DFT results

PBEsol ΔSCF on r2SCAN geometries run on cubic yttria (Ia-3), Ge–N defect pair (Ge_Y–N_O), charge 0, on the Y site with 6 O at 2.25 to 2.33 Å, atom: Ge with 1 N at 1.83 Å and 3 O at 1.86 to 1.88 Å, part of the defect (remark: such values missed their lab check) finished: Ge 2p XPS chemical shift vs. Ge on the Y site (q = +1) = -0.92 eV
HSE06 ΔSCF on r2SCAN geometries run on alpha-quartz germania, F–vacancy defect pair (F_O–V_O), charge -1, atom: Ge with 3 O at 1.78 to 1.79 Å and 1 Ge at 2.48 Å, 1.5 Å from the defect (remark: such values missed their lab check) finished: Ge 2p BE shift vs. pristine crystal = -1.19 eV